First-principles data

* CrSCl (Pmmn): DFT-LDA largest local magnetic moment (spin contribution) 2.667 μB, magneto-crystalline anisotropy energy per atom (positive values indicate an easy axis) -0.016 meV per atom, magnetocrystalline anisotropy constant K (K > 0 for an easy axis) -0.136 MJ/m³, μ_orb of the most magnetic element -0.026 μB
* SrCrF4 (I4/mcm), spins alternating (101) planes: PBEsol+U largest local magnetic moment (spin contribution) 3.775 μB